Computed values

HSE06 (relaxed in HSE06) run on F on O's site in amorphous In-Ga-Zn oxide (In:Ga:Zn = 1:1:2), at an O site originally bonded to Zn at 1.88 Å, Zn at 1.88 Å, In at 2.08 Å, Fermi level at the conduction band minimum, against ½F2 and ½O2 (remark: a learned potential made the glass; not checked against measurements; one site in one model; may include the glass's own relaxation) finished: formation energy (charge +1) = -0.98 eV